First-principles data

Compound	Space group	Functional	Remark	Result
Sc2In2Al3N7	R3m	MACE-MPA-0+D3(BJ) (machine-learned potential)	-	C44 126.2 GPa; Poisson's ratio (Voigt–Reuss–Hill average) 0.252
In2AlAs2Sb	P3m1	MACE-MPA-0 (machine-learned potential)	-	C44 18.48 GPa; Poisson's ratio (Voigt–Reuss–Hill average) 0.312; Vickers hardness HV from an empirical formula 3.249 GPa; polycrystalline longitudinal sound velocity 3.994 km/s; polycrystalline shear wave velocity 2.089 km/s; Debye temperature from elastic constants 224.8 K
Cu2AlN2I	I-4m2	PET-OMAD-S (machine-learned potential)	-	C44 27.98 GPa
Ti3Mo3C4Si2	P3m1	PET-OMAD-S (machine-learned potential)	-	C44 164.0 GPa
KO4Br	I4_1/a	SevenNet-l3i5 (machine-learned potential)	-	C44 8.25 GPa; Poisson's ratio (Voigt–Reuss–Hill average) 0.286; polycrystalline longitudinal sound velocity 3.055 km/s; polycrystalline shear wave velocity 1.673 km/s; Debye temperature from elastic constants 213.5 K
Cs2Rb2WSeO6	P3	PET-OMat-S+D3(BJ) (machine-learned potential)	-	C44 4.21 GPa; maximum phonon frequency at Γ (simulation cell) 862.5 cm^-1; enthalpy of mixing ΔH_mix from the P3 end members Cs4WSeO6 and Rb4WSeO6 1.183 meV/atom; Poisson's ratio (Voigt–Reuss–Hill average) 0.352; polycrystalline longitudinal sound velocity 2.573 km/s; polycrystalline shear wave velocity 1.231 km/s
MgZnSe2	P63mc	MACE-MPA-0 (machine-learned potential)	-	C44 17.30 GPa; Poisson's ratio (Voigt–Reuss–Hill average) 0.321; polycrystalline longitudinal sound velocity 4.389 km/s; polycrystalline shear wave velocity 2.253 km/s; Debye temperature from elastic constants 255.3 K
Al4P2S3	P-6m2	PET-MAD-S 1.6 (machine-learned potential)	-	C44 14.71 GPa
SnGeSeTe	R3m	PET-OMAD-S (machine-learned potential)	-	C44 33.26 GPa; Poisson's ratio (Voigt–Reuss–Hill average) 0.247; polycrystalline longitudinal sound velocity 3.379 km/s; polycrystalline shear wave velocity 1.959 km/s; Debye temperature from elastic constants 217.5 K
HfZr2N3	I4/mmm	PET-MAD-S 1.6 (machine-learned potential)	-	C44 101.2 GPa; Poisson's ratio (Voigt–Reuss–Hill average) 0.240; polycrystalline longitudinal sound velocity 6.495 km/s; polycrystalline shear wave velocity 3.799 km/s; Debye temperature from elastic constants 548.0 K
NaLiTa2O6	R3	MACE-MPA-0+D3(BJ) (machine-learned potential)	-	C44 78.30 GPa; maximum phonon frequency at Γ (simulation cell) 931.9 cm^-1; Poisson's ratio (Voigt–Reuss–Hill average) 0.238; polycrystalline longitudinal sound velocity 5.688 km/s; polycrystalline shear wave velocity 3.336 km/s; Debye temperature from elastic constants 489.2 K
LaY	P3m1	SevenNet-0 (machine-learned potential)	-	C44 4.90 GPa; Poisson's ratio (Voigt–Reuss–Hill average) 0.426; polycrystalline longitudinal sound velocity 2.585 km/s; polycrystalline shear wave velocity 0.928 km/s; Debye temperature from elastic constants 96.09 K
In2CS	P3m1	DFT (PBEsol)	doubtful	C44 19.95 GPa; Poisson's ratio (Voigt–Reuss–Hill average) 0.316; polycrystalline longitudinal sound velocity 4.595 km/s; polycrystalline shear wave velocity 2.384 km/s; Debye temperature from elastic constants 290.4 K
MgCdHgZnTe4	I-4	PBE+D3(BJ)	-	C44 12.46 GPa; maximum phonon frequency at Γ (simulation cell) 266.1 cm^-1; enthalpy of mixing ΔH_mix from the I-4 end members MgCd2ZnTe4 and MgHg2ZnTe4 0.556 meV/atom
PdNi2	I4/mmm	MACE-MPA-0 (machine-learned potential)	-	C44 115.5 GPa; Poisson's ratio (Voigt–Reuss–Hill average) 0.312; polycrystalline longitudinal sound velocity 5.476 km/s; polycrystalline shear wave velocity 2.864 km/s; Debye temperature from elastic constants 410.8 K
PbCdTe2	R-3m	MACE-MPA-0 (machine-learned potential)	-	C44 18.11 GPa